We ran r2SCAN+rVV10 on Al-substituted ZrO2 in the monoclinic P21/c structure (12.5% of cation sites, filled layer by layer in adjacent planes normal to the polar phase's c axis) with charge-balancing vacancies on 3.12% of the O sublattice (stress-free, Zr28Al4O62 cell) (remark: the monoclinic phase is strongly distorted) and found that its mean static k value at fixed strain is 19.0, its lowest principal static κ at fixed strain is 16.2, its intermediate principal value of the clamped static dielectric tensor is 18.8 and its maximum principal value of the clamped static dielectric tensor (constant strain) is 22.0.
We ran r2SCAN meta-GGA on Pca2_1 Hf0.5Zr0.5O2:(Gd,Ge) with 6.25% Gd and 3.12% Ge on the cation sublattice and 1.56% charge-compensating V_O on the O sublattice (stress-free, one quasi-random Zr15Hf14Gd2GeO63 cell) and found that its mean static k value at fixed strain is 25.1, its εaa(0) at fixed strain, a being the long axis is 21.0, its κ along b (static, fixed strain) is 26.6 and its εcc(0) at fixed strain, c being the polar axis is 27.7.
We ran r2SCAN+rVV10 with PBEsol's Born charges and ε∞ on perovskite SrZrO3 with 1 Sc substituting for Zr and 1 H interstitial per 8 formula units (lowest arrangement found, stress-free, space group P1, pseudocubic axes a ≤ b ≤ c, single domain at 0 K and fixed strain) (remark: this method missed its lab check; the cell is polar, so this may be a frozen ferroelectric's response) and found that its orientationally averaged static dielectric constant is 31.5, its εa(0) is 28.9, its static permittivity in the b direction is 30.9 and its c-axis static dielectric constant is 34.8.
We ran r2SCAN meta-GGA on tetragonal P42/nmc Hf0.25Zr0.75O2 with Ga substituting 6.25% of the cation sites and charge-compensating vacancies on 1.56% of the O sites (stress-free, one quasi-random Zr23Hf7Ga2O63 cell) (remark: the same calculation in r2SCAN+rVV10 missed its lab check) and found that its mean static k value at fixed strain is 58.4, its lowest principal static κ at fixed strain is 18.7, its intermediate principal value of the clamped static dielectric tensor is 61.1 and its maximum principal value of the clamped static dielectric tensor (constant strain) is 95.3.